Computed values

r2SCAN run on amorphous InGaZnO4 of low density (4.75 g/cm³), Ga atom (bonded to 4 O; 3.09 Å from the defect) at an O vacancy holding two H (charge +2; as one H on metal and a hydroxyl; the missing O was bonded to 1 In, 1 Ga and 1 Zn; nearest metals Ga at 1.8 Å, In at 2.1 Å, Zn at 2.6 Å, Ga at 3.1 Å and Zn at 3.8 Å) (remark: not checked against measurements; a learned potential made the glass; without the cell's charged background, about 0.2 eV higher per unit of positive charge; with the core hole its sign may differ) finished: initial-state Ga 1s binding energy relative to the average for gallium in the defect-free film = 0.10 eV, Ga 1s binding energy shift in the initial-state approximation, relative to the same atom without the defect = -0.06 eV